Computed values

[r2SCAN+rVV10//rev-vdW-DF2] surface reaction CHC(ads) + O(ads) → C2(ads) + OH(ads) on Rh(100) (remark: not checked against measurements): ΔrE for separately adsorbed species = 0.76 eV
[optB88-vdW//rev-vdW-DF2] the reaction CoH(PF3)4* → CoH(PF3)3* + PF3* on Co/Si-terminated CoSi2(110) (remark: this method puts whole depositions too far uphill): ΔrE for separately adsorbed species = -2.20 eV
[HSE06-D3(BJ)//r2SCAN+rVV10] Si0.5Ge0.5(100)-2×1 capped with one F per dimer atom, etch step H(g) → H (on its neighbour Si), with the surface's Ge-Si parted (the first reaction of H• near the Ge-Si dimer bond of (*Si)2(*SiF)GeF), near the site: one Si atom starts bonded to F at 1.59, Ge at 2.38, Ge at 2.39, Ge at 2.46 Å, 1.22 nm² cell (remark: not checked against measurements; its electronic state is in doubt; one random arrangement of the alloy): reaction energy with the separated reactants as the zero of energy = -1.20 eV
[rev-vdW-DF2//r2SCAN+rVV10] bare Ir(111), reaction Mo(CO)6 → Mo(CO)5* + CO* (dissociative adsorption), 1.02 nm² cell (remark: not checked against measurements): ΔE_rxn from the separated reactants to the product, at the most favourable site found = -3.25 eV